## Cd3Al2S5Se [R3]
SevenNet-l3i5 (machine-learned potential) results
elastic constant C44: 14.85 GPa
Poisson's ratio (Hill average): 0.316
longitudinal speed of sound in a polycrystal: 4.005 km/s
transverse speed of sound in a polycrystal: 2.077 km/s
elastic Debye temperature: 234.9 K

## cubic RhGe2 [Fm-3m]
r2SCAN results
elastic constant C44: 22.92 GPa
Poisson's ratio (Hill average): 0.433
longitudinal speed of sound in a polycrystal: 4.527 km/s
transverse speed of sound in a polycrystal: 1.551 km/s
elastic Debye temperature: 204.2 K

## hexagonal FeCoPt [P6_3/mmc]
MACE-MPA-0 (machine-learned potential) results
elastic constant C44: 74.40 GPa
Poisson's ratio (Hill average): 0.294
longitudinal speed of sound in a polycrystal: 5.104 km/s
transverse speed of sound in a polycrystal: 2.757 km/s
elastic Debye temperature: 388.8 K

## BaEuIrZn6 [P3m1]
PET-OMat-S (machine-learned potential) results
remark: doubtful: it relaxed to a cell whose proportions differ from the given one's by over 8%
elastic constant C44: 12.85 GPa
Poisson's ratio (Hill average): 0.359
longitudinal speed of sound in a polycrystal: 2.811 km/s
transverse speed of sound in a polycrystal: 1.319 km/s
elastic Debye temperature: 160.0 K